## film of TiRu(110) on AlP(110)
r2SCAN+rVV10 results
remark: this method failed a lab check: work of separation
work of separation W_sep: 2.96 J m⁻²

## Al(001) on a MoSi2(110) (molybdenum disilicide structure) substrate
r2SCAN+rVV10 results
work of separation W_sep: 2.74 J m⁻²
work of adhesion (capped at twice the metal surface energy): 2.39 J m⁻²
contact angle θ: 0 degrees
interfacial distance: 2.16 Å

## film of HfRu(110) on BaO2(001)
r2SCAN+rVV10 results
remark: this method failed a lab check: work of separation
work of separation W_sep: 4.94 J m⁻²

## film of rhombohedral InSe(0001) on AlAs(111)A
r2SCAN+rVV10 results
work of separation W_sep: 0.41 J m⁻²
minimum interfacial distance: 2.84 Å
dipole-induced potential shift at the interface: -0.46 eV